DFT results

Crystal; Symmetry; Theory; Bulk modulus [GPa]
monoclinic IrSnTe; P2₁/c; SevenNet-0+D3(BJ) (machine-learned potential); 112
Ru3ZrSi2; P-3m1; DFT (r2SCAN); 247
rhombohedral Ni₃Zn₃Si; R3̄m; PET-OMat-S (machine-learned potential); 137
Y3Au2Si; P4/mmm; DFT-PBEsol; 90
Y3Sb2S; P-3m1; MACE-MPA-0 (machine-learned potential); 64
monoclinic CaCd₄Se₄Te; Cm; SevenNet-l3i5 (machine-learned potential); 54
Ca2ZnPtN; P4/mmm; PET-OMat-S (machine-learned potential); 72
orthorhombic Ag₂SiS₃; Cmc2₁; DFT (LDA); 70
CuAl3P2Se2; P-4m2; PET-OMat-S+D3(BJ) (machine-learned potential); 80
LuIrSi3; I4mm; PET-OMat-S (machine-learned potential); 132
Ba2AgP; R3m; DFT-PBEsol; 24
Mo4InC2As; P-6m2; DFT-PBEsol; 204
trigonal TiMo₃CN₃; P3m1; DFT-PBEsol; 353
CsAsS2; R-3m; MACE-MPA-0 (machine-learned potential); 42
cubic ordered Al₀.₇₅Ga₀.₂₅Te; Pm3̄m; PET-MAD-S 1.6 (machine-learned potential); 60
trigonal ZrW₂Mo₂C₅; P3m1; MACE-MPA-0 (machine-learned potential); 364